Calculated properties

With r2SCAN+rVV10, we obtain for FrCeCuS₃ (Cmcm) a mean net atomic charge of Fr from Bader analysis of 0.83 e, a mean net atomic charge of Ce from Bader analysis of 1.92 e, a mean net atomic charge of Cu from Bader analysis of 0.48 e and a mean net atomic charge of S from Bader analysis of -1.08 e.